Within ωB97M-V//ωB97X-D3(BJ), the bimolecular gas-phase addition step NH3 + MoOCl4 → Mo(NH2)(OH)Cl4 (remark: not checked against measurements) is found to have an activation enthalpy at 298 K (from separated reactants, singlet path) of 154.1 kJ/mol.